Simulation summary

Interstitial N at the ⟨100⟩ edge dislocation in Ta (space group No. 229) (b = ⟨100⟩, ξ ∥ ⟨011⟩, (011) glide plane, defect repeated periodically every 9.3 Å along the line) was studied in GGA-PBEsol, where its distance from N to its nearest atom (in the bulk) equals 2.02 Å and its Löwdin charge of N (in the bulk) equals -0.58 e. N on As's site at the As core of the 30° Shockley partial in GaAs (space group No. 216) (Burgers vector 1/6⟨112⟩, line along ⟨110⟩, glide plane (111), core structure: glide set, with its core atoms paired along the line, one defect per 16.0 Å of line) was studied in r²SCAN, where its distance from N to its nearest atom (at the core, charge -2) equals 1.89 Å, its Löwdin charge of N (at the core, charge -2) equals -0.81 e, its distance of its best site from the core's centre (charge -2) equals 1.1 Å and its excess Voronoi volume of its best site in the clean core (charge -2) equals 5.3 %.